Simulation summary

GFN1-xTB (tight binding) gives ordered Ge$_{0.25}$Si$_{0.75}$ (space group P$\bar{6}$m2) (-3% (0001) biaxial strain) (remark: doubtful: the gap is so narrow that the bands may be crossed or inverted) a calculated band gap of 0.1 eV.
HSE gives Co1 Ir3 S4 Sb4 (space group R3) (remark: without LO-TO splitting) a highest zone-center phonon of 384 cm-1.